Relaxed structures from a DFT study of Re on Ga's site in Ga2O3 (C2/m)

They can include metastable forms and reference structures, such as a clean host or a free molecule. Learned potentials proposed many of the starting structures, and made any amorphous part.

A periodic cell (Ga67O102Re, charge +2, net moment 2 μB), relaxed in HSE06:
170
Lattice="-3.3507 -4.5598 -11.2842 -1.3888 -12.1593 5.641 -10.8679 6.0797 -5.6454" pbc="T T T"
Ga -13.526 1.516 -15.265
O -13.063 -4.559 -13.49
O -13.072 -1.517 -13.492
O -13.054 1.526 -13.493
Ga -10.168 -3.041 -12.945
Ga -10.165 -0.008 -12.947
O -9.185 -4.564 -12.652
O -9.174 -1.522 -12.655
Ga -13.409 -6.075 -12.335
Ga -13.389 -3.04 -12.336
Ga -13.384 0.005 -12.337
O -11.504 0.008 -11.651
O -11.515 -6.082 -11.642
O -5.391 -4.569 -11.647
O -11.509 -3.038 -11.647
O -13.577 -7.602 -10.92
O -7.439 -6.088 -10.941
O -13.564 -4.561 -10.927
O -7.436 -3.047 -10.93
O -13.557 -1.516 -10.931
Ga -11.7 -7.591 -10.255
Ga -5.55 -6.085 -10.256
Ga -11.683 -4.546 -10.25
Ga -11.683 -10.64 -10.242
Ga -5.558 -3.059 -10.232
Ga -11.676 -1.518 -10.238
Ga -11.685 1.515 -10.232
O -9.78 -7.59 -9.888
O -3.646 -6.086 -9.906
O -9.77 -4.546 -9.902
O -9.768 -1.516 -9.912
O -9.763 1.517 -9.929
Ga -8.8 -9.113 -9.729
Ga -8.791 -6.063 -9.688
Ga -8.774 -3.027 -9.634
Ga -8.788 -0.003 -9.604
O -12.008 -12.151 -9.08
O -12.001 -9.106 -9.075
O -5.923 -7.607 -9.091
O -12.022 -6.076 -9.089
O -5.92 -4.581 -9.076
O -12.024 -3.037 -9.081
O -5.904 -1.541 -9.073
O -12.017 0.001 -9.08
O -12.009 3.039 -9.081
O -8.4 -9.05 -7.851
O -8.375 -6.081 -7.862
O -8.311 -3.017 -7.856
O -8.32 -12.173 -7.848
O -8.311 0.015 -7.842
Ga -5.356 -7.597 -7.363
Ga -5.438 -13.679 -7.305
Ga -5.435 -10.642 -7.311
Ga -11.619 -9.153 -7.304
Ga -11.621 -6.023 -7.324
Ga -5.448 -4.567 -7.306
Ga -11.57 -3.019 -7.307
Ga -5.448 -1.529 -7.298
Ga -11.559 0.009 -7.304
Ga -11.558 3.045 -7.304
O -4.456 -12.157 -7.011
O -10.559 -10.627 -7.022
O -4.445 -9.126 -7.003
O -10.573 -7.579 -7.01
O -4.441 -6.072 -7.003
O -10.574 -4.551 -7.021
O -4.467 -3.052 -7.005
O -10.57 -1.511 -7.014
O -10.566 1.527 -7.019
O -10.567 4.565 -7.027
Ga -8.655 -13.72 -6.699
Re -8.675 -7.621 -6.67
Ga -8.679 -4.477 -6.695
Ga -2.554 -3.041 -6.69
Ga -8.665 -1.491 -6.687
Ga -8.661 1.529 -6.677
Ga -8.682 -10.752 -6.633
O -6.807 -7.62 -6.095
O -6.781 -13.677 -6.003
O -6.804 -10.603 -6.023
O -12.909 -9.112 -6.002
O -12.909 -6.088 -6.01
O -6.811 -4.616 -6.005
O -6.787 -1.531 -5.997
O -6.779 1.523 -5.996
O -8.828 -12.169 -5.263
O -8.842 -9.12 -5.289
O -8.867 -6.15 -5.317
O -2.693 -4.556 -5.284
O -8.834 -3.05 -5.278
O -2.709 -1.525 -5.281
O -8.829 0.004 -5.277
O -8.822 3.049 -5.281
Ga -6.937 -12.198 -4.576
Ga -13.092 -7.6 -4.591
Ga -6.951 -3.013 -4.585
Ga -6.948 0.011 -4.584
Ga -6.933 3.042 -4.591
Ga -6.897 -9.174 -4.549
Ga -6.892 -6.028 -4.541
O -5.041 -15.208 -4.268
O -5.036 -12.16 -4.274
O -5.013 -9.125 -4.284
O -11.157 -7.605 -4.307
O -5.013 -6.086 -4.285
O -11.152 -4.559 -4.29
O -5.046 -3.052 -4.271
O -11.165 -1.514 -4.268
O -5.039 -0.003 -4.274
O -11.16 1.523 -4.266
Ga -4.055 -13.687 -3.979
Ga -4.027 -10.652 -3.98
Ga -4.016 -7.607 -3.985
Ga -4.028 -4.556 -3.99
Ga -10.18 -3.032 -3.972
Ga -4.059 -1.525 -3.992
Ga -10.171 0.002 -3.978
Ga -10.161 3.04 -3.987
Ga -10.206 -9.124 -3.945
Ga -10.216 -6.082 -3.944
O -7.259 -7.595 -3.487
O -7.292 -10.66 -3.434
O -7.31 -4.549 -3.434
O -7.294 -1.513 -3.431
O -7.283 1.529 -3.432
O -3.591 -13.685 -2.206
O -3.579 -10.65 -2.206
O -9.691 -9.109 -2.202
O -3.582 -7.608 -2.211
O -9.696 -6.078 -2.202
O -3.581 -4.568 -2.218
O -9.715 -3.04 -2.202
O -3.582 -1.528 -2.223
O -3.573 1.503 -2.218
Ga -6.83 -7.6 -1.676
Ga -6.834 -4.554 -1.656
Ga -6.828 -1.518 -1.661
Ga -6.831 -10.648 -1.649
O -5.847 -12.169 -1.377
O -5.843 -9.121 -1.404
O -5.844 -6.078 -1.392
O -11.966 -4.56 -1.38
O -5.84 -3.042 -1.364
Ga -3.927 -9.127 -1.052
Ga -3.921 -6.091 -1.067
Ga -3.916 -3.043 -1.078
Ga -3.921 -0.012 -1.066
Ga -3.941 -12.166 -1.048
Ga -10.051 -7.594 -1.03
Ga -10.062 -4.554 -1.039
O -2.039 -9.122 -0.363
O -8.158 -7.591 -0.368
O -2.037 -6.077 -0.364
O -8.164 -4.557 -0.351
O -2.037 -3.042 -0.369
O -4.084 -4.559 0.337
O -4.092 -10.645 0.353
O -4.091 -7.598 0.351
O -10.217 -6.075 0.365
Ga -2.211 -10.631 1.048
Ga -2.207 -7.596 1.046
Ga -2.19 -4.566 1.025
O -6.411 -9.121 1.365
O -6.41 -6.08 1.393
Ga -5.433 -10.647 1.651
Ga -5.419 -7.609 1.655
O -2.527 -12.157 2.201
O -2.546 -9.115 2.204
O -2.573 -6.066 2.206
Ga -2.088 -12.158 3.982

A periodic cell (Ga67O102Re, charge +3, net moment 1 μB), relaxed in HSE06:
170
Lattice="-3.3507 -4.5598 -11.2842 -1.3888 -12.1593 5.641 -10.8679 6.0797 -5.6454" pbc="T T T"
Ga -13.525 1.515 -15.266
O -13.064 -4.559 -13.482
O -13.088 -1.518 -13.492
O -13.048 1.527 -13.496
Ga -10.161 -0.016 -12.952
Ga -10.162 -3.041 -12.94
O -9.166 -1.523 -12.655
O -9.183 -4.564 -12.638
Ga -13.419 -6.07 -12.325
Ga -13.376 -3.042 -12.33
Ga -13.37 0.009 -12.337
O -11.496 0.007 -11.654
O -11.514 -6.079 -11.626
O -5.39 -4.573 -11.65
O -11.503 -3.04 -11.64
O -7.431 -6.094 -10.961
O -13.584 -7.597 -10.911
O -13.56 -4.567 -10.915
O -7.435 -3.053 -10.928
O -13.553 -1.518 -10.929
Ga -11.711 -7.594 -10.255
Ga -5.541 -6.085 -10.279
Ga -11.682 -10.643 -10.248
Ga -11.68 -4.55 -10.239
Ga -5.566 -3.073 -10.228
Ga -11.669 -1.522 -10.233
Ga -11.678 1.513 -10.233
O -9.787 -7.6 -9.891
O -3.646 -6.088 -9.903
O -9.763 -4.551 -9.877
O -9.758 -1.52 -9.906
O -9.75 1.525 -9.943
Ga -8.803 -9.123 -9.758
Ga -8.804 -6.076 -9.76
Ga -8.762 -3.028 -9.621
Ga -8.788 0 -9.603
O -12.008 -12.15 -9.083
O -11.99 -9.105 -9.072
O -5.932 -7.608 -9.116
O -11.995 -6.091 -9.066
O -5.94 -4.601 -9.075
O -12.014 -3.044 -9.075
O -5.919 -1.56 -9.062
O -12.004 0 -9.082
O -12 3.037 -9.087
O -8.309 -12.174 -7.852
O -8.417 -9.038 -7.872
O -8.419 -6.158 -7.87
O -8.312 -3.023 -7.837
O -8.309 0.02 -7.841
Ga -5.277 -7.602 -7.435
Ga -5.444 -13.675 -7.302
Ga -5.447 -10.638 -7.315
Ga -11.623 -9.176 -7.308
Ga -11.626 -6.022 -7.303
Ga -5.454 -4.571 -7.31
Ga -11.566 -3.02 -7.302
Ga -5.454 -1.539 -7.288
Ga -11.552 0.008 -7.305
Ga -11.55 3.046 -7.311
O -4.469 -12.148 -7.001
O -10.549 -10.633 -7.028
O -4.442 -9.132 -6.992
O -10.505 -7.599 -6.968
O -4.439 -6.07 -6.996
O -10.561 -4.562 -7.018
O -4.472 -3.061 -7.002
O -10.566 -1.514 -7.008
O -10.561 1.529 -7.022
O -10.562 4.568 -7.033
Ga -8.651 -13.725 -6.701
Re -8.638 -7.598 -6.703
Ga -2.555 -3.042 -6.695
Ga -8.664 -1.474 -6.683
Ga -8.659 1.536 -6.68
Ga -8.682 -10.764 -6.642
Ga -8.694 -4.434 -6.633
O -6.859 -7.594 -6.22
O -6.785 -13.675 -5.998
O -6.823 -10.555 -6.021
O -12.9 -9.105 -6.008
O -12.908 -6.096 -6.006
O -6.828 -4.643 -6.015
O -6.792 -1.532 -5.987
O -6.783 1.526 -5.989
O -8.823 -12.161 -5.262
O -8.859 -9.058 -5.331
O -8.866 -6.137 -5.33
O -2.686 -4.555 -5.29
O -8.837 -3.036 -5.251
O -2.711 -1.528 -5.286
O -8.831 0.01 -5.272
O -8.818 3.054 -5.289
Ga -6.95 -12.227 -4.559
Ga -13.1 -7.597 -4.587
Ga -6.954 -2.982 -4.562
Ga -6.954 0.025 -4.575
Ga -6.93 3.045 -4.591
Ga -6.893 -9.223 -4.505
Ga -6.896 -5.986 -4.509
O -5.051 -15.215 -4.265
O -5.053 -12.159 -4.271
O -5.02 -9.128 -4.296
O -11.16 -7.593 -4.32
O -5.022 -6.086 -4.301
O -11.154 -4.55 -4.295
O -5.052 -3.053 -4.275
O -11.173 -1.505 -4.262
O -5.044 0 -4.274
O -11.163 1.528 -4.261
Ga -4.071 -13.69 -3.979
Ga -4.031 -10.658 -3.98
Ga -4.02 -7.607 -3.995
Ga -4.028 -4.556 -4.005
Ga -10.195 -3.021 -3.952
Ga -4.063 -1.523 -4.001
Ga -10.172 0.008 -3.972
Ga -10.152 3.04 -3.995
Ga -10.216 -9.109 -3.947
Ga -10.225 -6.072 -3.944
O -7.248 -7.602 -3.531
O -7.319 -10.683 -3.419
O -7.321 -4.524 -3.421
O -7.301 -1.495 -3.418
O -7.287 1.539 -3.423
O -3.596 -13.686 -2.208
O -3.58 -10.655 -2.209
O -9.681 -9.102 -2.213
O -3.587 -7.613 -2.222
O -9.689 -6.072 -2.209
O -3.583 -4.574 -2.233
O -9.72 -3.032 -2.188
O -3.579 -1.528 -2.235
O -3.568 1.503 -2.222
Ga -6.835 -7.603 -1.69
Ga -6.833 -1.512 -1.652
Ga -6.835 -10.658 -1.632
Ga -6.836 -4.546 -1.643
O -5.852 -12.178 -1.377
O -5.848 -9.124 -1.428
O -5.851 -6.079 -1.417
O -11.968 -4.555 -1.381
O -5.84 -3.035 -1.361
Ga -3.946 -12.169 -1.051
Ga -3.927 -9.13 -1.058
Ga -3.922 -6.096 -1.082
Ga -3.91 -3.048 -1.103
Ga -3.917 -0.012 -1.08
Ga -10.049 -7.589 -1.035
Ga -10.067 -4.552 -1.036
O -2.038 -9.127 -0.365
O -8.157 -7.588 -0.379
O -2.037 -6.079 -0.371
O -2.034 -3.045 -0.383
O -8.168 -4.554 -0.345
O -4.094 -10.647 0.347
O -4.091 -7.599 0.34
O -4.085 -4.563 0.316
O -10.216 -6.071 0.363
Ga -2.211 -7.592 1.044
Ga -2.189 -4.573 1.001
Ga -2.218 -10.624 1.053
O -6.409 -9.122 1.357
O -6.41 -6.088 1.382
Ga -5.432 -10.648 1.649
Ga -5.414 -7.615 1.649
O -2.529 -12.153 2.2
O -2.55 -9.11 2.205
O -2.584 -6.057 2.203
Ga -2.085 -12.155 3.98

A periodic cell (Ga67O102Re, charge +4), relaxed in HSE06:
170
Lattice="-3.3507 -4.5598 -11.2842 -1.3888 -12.1593 5.641 -10.8679 6.0797 -5.6454" pbc="T T T"
Ga -13.5 1.532 -15.285
O -13.063 -4.557 -13.462
O -13.044 -1.488 -13.521
O -13.001 1.563 -13.51
Ga -10.137 -3.058 -12.995
Ga -10.15 -0.055 -12.97
O -9.185 -4.582 -12.65
O -9.16 -1.552 -12.668
Ga -13.396 -2.991 -12.389
Ga -13.358 0.025 -12.363
Ga -13.425 -6.068 -12.304
O -11.5 -3.012 -11.712
O -11.492 0.006 -11.663
O -11.482 -6.089 -11.568
O -5.391 -4.558 -11.638
O -13.523 -1.533 -10.955
O -13.528 -7.571 -10.876
O -7.453 -6.08 -10.932
O -13.517 -4.617 -10.855
O -7.441 -3.052 -10.933
Ga -11.634 -7.755 -10.435
Ga -11.637 -4.422 -10.413
Ga -11.673 -10.71 -10.284
Ga -11.656 -1.475 -10.27
Ga -5.547 -6.067 -10.232
Ga -5.562 -3.041 -10.231
Ga -11.666 1.495 -10.233
O -9.809 -7.637 -9.932
O -3.639 -6.056 -9.909
O -9.807 -4.527 -9.922
O -9.767 -1.515 -9.912
O -9.769 1.521 -9.92
Ga -8.847 -6.083 -9.754
Ga -8.776 -9.148 -9.634
Ga -8.766 -3.021 -9.632
Ga -8.774 0.005 -9.621
O -12.036 -9.141 -9.151
O -12.017 -12.188 -9.1
O -5.932 -4.563 -9.064
O -12.044 -3.032 -9.13
O -5.934 -1.53 -9.082
O -12.039 -0.001 -9.079
O -5.935 -7.559 -9.049
O -12.09 2.971 -9.022
O -11.742 -6.08 -8.751
O -8.332 -12.162 -7.85
O -8.313 -9.129 -7.857
O -8.842 -6.08 -7.871
O -8.317 -3.029 -7.847
O -8.33 -0.001 -7.842
Ga -11.739 -9.294 -7.375
Ga -11.76 -2.869 -7.355
Ga -5.439 -10.611 -7.285
Ga -5.369 -7.569 -7.316
Ga -5.38 -4.554 -7.323
Ga -5.508 -1.54 -7.313
Ga -11.577 0.048 -7.3
Ga -11.575 3.043 -7.253
Ga -5.439 -13.639 -7.246
Re -11.055 -6.08 -7.177
O -10.585 4.569 -7.051
O -4.45 -12.128 -6.97
O -10.595 -10.664 -7.039
O -4.438 -9.099 -6.98
O -10.575 -7.798 -7.049
O -4.395 -6.055 -7.006
O -10.581 -4.361 -7.042
O -4.446 -3.015 -7.004
O -10.617 -1.497 -7.02
O -10.573 1.538 -7.002
Ga -8.649 -13.689 -6.699
Ga -8.67 -10.665 -6.693
Ga -8.55 -7.688 -6.663
Ga -8.559 -4.471 -6.651
Ga -2.541 -3.027 -6.689
Ga -8.702 -1.495 -6.682
Ga -8.672 1.526 -6.696
O -12.453 -6.08 -6.186
O -6.787 -13.672 -5.98
O -6.78 -10.604 -5.99
O -12.921 -9.097 -5.988
O -6.77 -7.474 -6.033
O -6.773 -4.671 -6.034
O -6.807 -1.56 -5.985
O -6.804 1.514 -6.002
O -9.388 -6.077 -5.601
O -8.833 -12.142 -5.288
O -8.811 -9.083 -5.283
O -2.664 -4.531 -5.302
O -8.824 -3.073 -5.264
O -2.644 -1.439 -5.272
O -8.848 -0.018 -5.275
O -8.832 3.05 -5.307
Ga -6.956 -12.167 -4.585
Ga -6.919 -9.153 -4.563
Ga -6.695 -6.093 -4.574
Ga -6.926 -3.019 -4.566
Ga -6.965 -0.01 -4.6
Ga -6.943 3.015 -4.616
Ga -13.125 -7.708 -4.448
O -5.029 -15.192 -4.257
O -5.003 -9.115 -4.253
O -11.227 -7.648 -4.287
O -4.877 -6.093 -4.252
O -11.223 -4.499 -4.263
O -5.005 -3.056 -4.281
O -11.17 -1.504 -4.251
O -5.043 -0.014 -4.284
O -5.041 -12.162 -4.239
O -11.168 1.541 -4.242
Ga -4.045 -13.678 -3.962
Ga -4.04 -10.651 -3.958
Ga -10.166 -9.127 -3.988
Ga -3.932 -7.642 -3.964
Ga -10.331 -6.077 -3.954
Ga -3.947 -4.537 -3.961
Ga -10.175 -3.011 -3.96
Ga -4.049 -1.516 -3.978
Ga -10.18 0.018 -3.963
Ga -10.164 3.06 -4.008
O -7.259 -7.567 -3.492
O -7.258 -4.612 -3.506
O -7.293 1.505 -3.457
O -7.31 -10.64 -3.438
O -7.301 -1.532 -3.421
O -9.73 -6.091 -2.252
O -3.562 -13.635 -2.177
O -3.567 -10.679 -2.169
O -9.695 -9.118 -2.226
O -3.493 -7.64 -2.185
O -3.555 -4.562 -2.182
O -9.712 -3.03 -2.181
O -3.564 -1.525 -2.212
O -3.556 1.505 -2.22
Ga -6.884 -10.626 -1.666
Ga -6.82 -7.608 -1.689
Ga -6.783 -4.593 -1.723
Ga -6.82 -1.535 -1.662
O -5.931 -12.166 -1.374
O -5.838 -9.135 -1.4
O -5.804 -6.106 -1.421
O -11.977 -4.54 -1.388
O -5.842 -3.059 -1.386
Ga -4.097 -12.158 -1.076
Ga -10.059 -7.616 -1.067
Ga -10.073 -4.587 -1.09
Ga -3.916 0 -1.059
Ga -3.947 -9.125 -1.026
Ga -3.904 -6.09 -1.042
Ga -3.917 -3.047 -1.048
O -8.159 -4.61 -0.453
O -8.162 -7.607 -0.398
O -2.068 -9.136 -0.318
O -2.038 -6.068 -0.342
O -2.045 -3.023 -0.324
O -10.213 -6.077 0.32
O -4.039 -10.715 0.37
O -4.092 -7.607 0.361
O -4.092 -4.552 0.364
Ga -2.214 -7.532 1.079
Ga -2.213 -4.528 1.072
Ga -2.258 -10.502 1.203
O -6.408 -9.142 1.34
O -6.423 -6.094 1.35
Ga -5.443 -10.661 1.66
Ga -5.436 -7.615 1.66
O -2.475 -12.146 2.169
O -2.556 -6.036 2.231
O -2.604 -9.025 2.275
Ga -2.095 -12.147 3.997

A periodic cell (Ga67O102Re, charge +3, net moment 1 μB), relaxed in HSE06:
170
Lattice="-3.3507 -4.5598 -11.2842 -1.3888 -12.1593 5.641 -10.8679 6.0797 -5.6454" pbc="T T T"
Ga -13.495 1.532 -15.274
O -13.052 -4.561 -13.487
O -13.041 -1.501 -13.511
O -13.001 1.558 -13.498
Ga -10.14 -3.049 -12.998
Ga -10.161 -0.039 -12.964
O -9.168 -1.537 -12.668
O -9.185 -4.572 -12.648
Ga -13.397 -3.013 -12.376
Ga -13.361 0.017 -12.351
Ga -13.418 -6.076 -12.344
O -11.495 -3.018 -11.706
O -11.496 0.005 -11.654
O -11.491 -6.09 -11.634
O -5.385 -4.551 -11.631
O -13.538 -7.59 -10.918
O -7.438 -6.074 -10.917
O -13.527 -4.583 -10.908
O -7.445 -3.049 -10.92
O -13.54 -1.524 -10.94
Ga -11.635 -7.715 -10.434
Ga -11.634 -4.459 -10.425
Ga -11.674 -10.693 -10.278
Ga -11.671 -1.486 -10.261
Ga -5.542 -6.066 -10.222
Ga -5.552 -3.037 -10.228
Ga -11.673 1.5 -10.223
O -9.809 -7.594 -9.887
O -3.628 -6.061 -9.911
O -9.807 -4.571 -9.887
O -9.773 -1.522 -9.919
O -9.768 1.524 -9.921
Ga -8.781 -6.083 -9.658
Ga -8.791 -9.121 -9.634
Ga -8.789 -3.042 -9.636
Ga -8.78 -0.001 -9.627
O -12.02 -12.177 -9.095
O -12.029 -9.125 -9.145
O -5.901 -7.572 -9.053
O -12.04 -6.084 -9.055
O -5.896 -4.55 -9.062
O -12.028 -3.049 -9.132
O -5.922 -1.522 -9.082
O -12.027 -0.003 -9.073
O -12.041 2.997 -9.031
O -8.333 -12.144 -7.847
O -8.388 -9.086 -7.843
O -8.453 -6.082 -7.841
O -8.397 -3.075 -7.842
O -8.338 -0.02 -7.849
Ga -11.711 -9.263 -7.369
Ga -11.723 -2.906 -7.356
Ga -5.434 -13.65 -7.252
Ga -5.435 -10.617 -7.289
Ga -5.362 -7.577 -7.307
Re -11.651 -6.084 -7.348
Ga -5.363 -4.544 -7.312
Ga -5.48 -1.53 -7.315
Ga -11.573 0.031 -7.295
Ga -11.562 3.037 -7.254
O -10.736 -7.583 -7.089
O -10.739 -4.584 -7.083
O -4.449 -12.135 -6.983
O -10.598 -10.648 -7.031
O -4.426 -9.113 -6.998
O -4.389 -6.057 -7.015
O -4.417 -3.002 -7.018
O -10.613 -1.518 -7.016
O -10.57 1.524 -7.001
O -10.576 4.564 -7.044
Ga -8.655 -13.673 -6.692
Ga -8.673 -10.634 -6.688
Ga -8.524 -7.602 -6.663
Ga -8.528 -4.562 -6.662
Ga -2.529 -3.028 -6.672
Ga -8.693 -1.528 -6.688
Ga -8.667 1.513 -6.704
O -6.783 -13.668 -5.983
O -6.782 -10.61 -6.001
O -12.91 -9.1 -5.984
O -6.713 -7.574 -6.006
O -12.84 -6.08 -6.043
O -6.715 -4.577 -6.015
O -6.8 -1.555 -6.009
O -6.794 1.511 -6.017
O -8.834 -12.141 -5.289
O -8.833 -9.07 -5.309
O -8.842 -6.081 -5.321
O -2.676 -4.542 -5.282
O -8.841 -3.091 -5.301
O -2.663 -1.472 -5.259
O -8.839 -0.025 -5.287
O -8.827 3.043 -5.304
Ga -6.945 -12.159 -4.591
Ga -6.908 -9.133 -4.588
Ga -6.877 -6.093 -4.581
Ga -6.916 -3.039 -4.597
Ga -6.955 -0.013 -4.613
Ga -6.942 3.024 -4.617
Ga -13.096 -7.67 -4.46
O -5.015 -15.186 -4.256
O -11.17 -7.597 -4.346
O -4.982 -6.091 -4.257
O -11.172 -4.558 -4.333
O -5.005 -3.046 -4.273
O -11.165 -1.516 -4.263
O -5.036 -0.009 -4.285
O -11.159 1.532 -4.256
O -5.021 -12.159 -4.239
O -4.997 -9.13 -4.247
Ga -4.022 -13.676 -3.966
Ga -4.014 -10.647 -3.965
Ga -10.168 -9.116 -3.999
Ga -3.993 -7.612 -3.974
Ga -10.177 -6.079 -3.996
Ga -4.007 -4.562 -3.972
Ga -10.176 -3.036 -3.991
Ga -4.046 -1.517 -3.966
Ga -10.173 0.008 -3.98
Ga -10.159 3.052 -4
O -7.303 -10.635 -3.451
O -7.264 -7.606 -3.452
O -7.262 -4.573 -3.468
O -7.283 1.507 -3.465
O -7.285 -1.536 -3.447
O -3.51 -13.633 -2.181
O -3.516 -10.678 -2.176
O -9.713 -9.122 -2.23
O -3.519 -7.628 -2.195
O -9.725 -6.091 -2.236
O -3.57 -4.562 -2.193
O -9.725 -3.043 -2.212
O -3.569 -1.517 -2.199
O -3.57 1.518 -2.207
Ga -6.867 -10.627 -1.68
Ga -6.807 -7.614 -1.674
Ga -6.773 -4.584 -1.707
Ga -6.803 -1.532 -1.686
O -5.895 -12.159 -1.385
O -5.823 -9.143 -1.386
O -5.807 -6.103 -1.389
O -11.971 -4.546 -1.391
O -5.832 -3.05 -1.36
Ga -10.052 -7.615 -1.067
Ga -10.068 -4.582 -1.088
Ga -4.061 -12.156 -1.03
Ga -3.935 -9.121 -1.026
Ga -3.906 -6.086 -1.045
Ga -3.912 -3.043 -1.042
Ga -3.917 0.005 -1.042
O -8.158 -7.611 -0.387
O -8.149 -4.596 -0.435
O -2.055 -9.135 -0.327
O -2.038 -6.071 -0.344
O -2.039 -3.029 -0.332
O -10.208 -6.077 0.33
O -4.061 -10.68 0.382
O -4.086 -7.606 0.368
O -4.092 -4.546 0.373
Ga -2.209 -7.547 1.075
Ga -2.206 -4.533 1.071
Ga -2.235 -10.547 1.186
O -6.414 -9.125 1.353
O -6.424 -6.08 1.358
Ga -5.449 -10.647 1.669
Ga -5.435 -7.601 1.662
O -2.505 -12.15 2.203
O -2.556 -6.046 2.227
O -2.565 -9.056 2.26
Ga -2.086 -12.153 4.009

A periodic cell (Ga67O102Re, charge +4), relaxed in HSE06:
170
Lattice="-3.3507 -4.5598 -11.2842 -1.3888 -12.1593 5.641 -10.8679 6.0797 -5.6454" pbc="T T T"
Ga -13.529 1.508 -15.267
O -13.065 -4.558 -13.479
O -13.083 -1.519 -13.494
O -13.039 1.525 -13.502
Ga -10.154 -3.043 -12.932
Ga -10.137 -0.012 -12.948
O -9.181 -4.572 -12.624
O -9.148 -1.524 -12.648
Ga -13.43 -6.061 -12.322
Ga -13.37 -3.04 -12.332
Ga -13.357 0.01 -12.344
O -11.473 0.017 -11.66
O -11.517 -6.08 -11.617
O -5.392 -4.585 -11.649
O -11.496 -3.041 -11.635
O -7.432 -6.108 -10.967
O -13.597 -7.598 -10.907
O -13.559 -4.57 -10.918
O -7.434 -3.068 -10.923
O -13.536 -1.513 -10.936
Ga -11.736 -7.588 -10.251
Ga -5.54 -6.098 -10.283
Ga -11.687 -10.644 -10.247
Ga -11.683 -4.548 -10.237
Ga -5.569 -3.101 -10.221
Ga -11.658 -1.523 -10.232
Ga -11.675 1.516 -10.242
O -9.728 1.535 -9.969
Ga -8.841 -9.12 -9.874
O -9.798 -7.591 -9.9
O -3.649 -6.094 -9.904
O -9.762 -4.545 -9.855
O -9.748 -1.519 -9.903
Ga -8.821 -6.069 -9.8
Ga -8.753 -3.025 -9.607
Ga -8.797 0.004 -9.581
O -11.989 -12.145 -9.074
O -11.976 -9.111 -9.069
O -5.938 -7.616 -9.119
O -12.002 -6.084 -9.065
O -5.956 -4.622 -9.073
O -12.011 -3.042 -9.072
O -11.982 0.004 -9.087
O -11.978 3.038 -9.092
O -5.932 -1.597 -9.033
O -8.28 -12.236 -7.868
O -8.404 -8.888 -7.927
O -8.439 -6.218 -7.853
O -8.312 -3.018 -7.822
O -8.297 0.031 -7.831
Ga -5.26 -7.595 -7.447
Ga -5.451 -13.668 -7.3
Ga -5.461 -10.619 -7.331
Ga -11.605 -9.166 -7.305
Ga -11.629 -6.02 -7.302
Ga -5.457 -4.578 -7.312
Ga -11.561 -3.018 -7.3
Ga -5.452 -1.553 -7.26
Ga -11.545 0.012 -7.306
Ga -11.548 3.049 -7.309
O -4.496 -12.129 -6.989
O -10.483 -10.617 -7.03
O -4.443 -9.13 -6.992
O -10.517 -7.586 -6.995
O -4.429 -6.066 -6.998
O -10.549 -4.565 -7.016
O -4.471 -3.075 -6.993
O -10.56 -1.511 -7.003
O -10.552 1.534 -7.029
O -10.558 4.572 -7.036
Ga -8.64 -13.79 -6.702
Re -8.631 -7.618 -6.713
Ga -2.548 -3.048 -6.703
Ga -8.662 -1.46 -6.674
Ga -8.656 1.543 -6.662
Ga -8.672 -10.906 -6.639
Ga -8.708 -4.395 -6.591
O -6.849 -7.573 -6.224
O -6.904 -10.443 -6.079
O -6.791 -13.677 -5.983
O -12.888 -9.113 -6.013
O -12.913 -6.094 -6.007
O -6.849 -4.664 -6.031
O -6.797 -1.537 -5.971
O -6.78 1.529 -5.985
O -8.912 -8.852 -5.325
O -8.874 -6.164 -5.343
O -2.676 -4.557 -5.296
O -2.713 -1.536 -5.291
O -8.829 0.016 -5.265
O -8.811 3.059 -5.281
O -8.81 -12.18 -5.228
O -8.841 -3.025 -5.226
Ga -13.115 -7.587 -4.589
Ga -6.954 0.028 -4.563
Ga -6.925 3.045 -4.584
Ga -6.961 -12.276 -4.497
Ga -6.84 -9.217 -4.49
Ga -6.882 -5.993 -4.521
Ga -6.959 -2.973 -4.541
O -5.061 -15.224 -4.262
O -5.068 -12.162 -4.276
O -4.99 -9.137 -4.309
O -11.181 -7.568 -4.319
O -5.014 -6.093 -4.309
O -11.155 -4.543 -4.299
O -5.059 -3.062 -4.278
O -11.18 -1.496 -4.255
O -5.046 -0.009 -4.278
O -11.164 1.529 -4.262
Ga -4.085 -13.698 -3.978
Ga -4.019 -10.674 -3.98
Ga -4 -7.607 -4.004
Ga -4.024 -4.56 -4.021
Ga -4.067 -1.532 -4.008
Ga -10.173 0.011 -3.968
Ga -10.15 3.038 -3.994
Ga -10.281 -9.081 -3.898
Ga -10.228 -6.061 -3.941
Ga -10.211 -3.011 -3.937
O -7.232 -7.609 -3.537
O -7.316 -10.68 -3.437
O -7.327 -4.535 -3.434
O -7.305 -1.49 -3.405
O -7.278 1.542 -3.415
O -3.573 -4.583 -2.253
O -3.601 -13.69 -2.212
O -3.579 -10.663 -2.211
O -9.672 -9.093 -2.203
O -3.581 -7.62 -2.231
O -9.685 -6.067 -2.209
O -9.731 -3.025 -2.176
O -3.575 -1.544 -2.245
O -3.561 1.47 -2.23
Ga -6.832 -7.603 -1.686
Ga -6.849 -4.551 -1.657
Ga -6.84 -10.659 -1.633
Ga -6.838 -1.517 -1.642
O -5.858 -12.181 -1.389
O -5.848 -9.128 -1.444
O -5.852 -6.076 -1.411
O -11.975 -4.549 -1.379
O -5.844 -3.045 -1.36
Ga -3.948 -12.173 -1.054
Ga -3.924 -9.137 -1.066
Ga -3.911 -6.104 -1.106
Ga -3.904 -3.063 -1.127
Ga -3.914 -0.039 -1.087
Ga -10.048 -7.58 -1.023
Ga -10.075 -4.549 -1.033
O -2.035 -9.129 -0.367
O -8.152 -7.583 -0.372
O -2.034 -6.078 -0.378
O -2.035 -3.05 -0.387
O -8.166 -4.554 -0.34
O -4.096 -10.648 0.34
O -4.088 -7.602 0.324
O -4.079 -4.564 0.286
O -10.217 -6.07 0.365
Ga -2.213 -7.593 1.038
Ga -2.184 -4.575 0.993
Ga -2.222 -10.623 1.052
O -6.404 -9.131 1.354
O -6.403 -6.099 1.411
Ga -5.431 -10.661 1.64
Ga -5.401 -7.632 1.632
O -2.541 -12.147 2.201
O -2.551 -9.107 2.205
O -2.608 -6.052 2.192
Ga -2.087 -12.153 3.977
